Calculated properties

Formula & Symmetry & Case & Theory & Remark & γ$_{surf}$ [J m⁻²] \\
\hline
CrFrSe$_{2}$(11-20) & R3m & 3.9 Å thick film & PBEsol & - & 0.21 \\
TiNb2Ru3 & P4/mmm & (110) surface, 10.7 Å film & LDA & doubtful: it includes the strain energy of another functional's geometry & 2.72 \\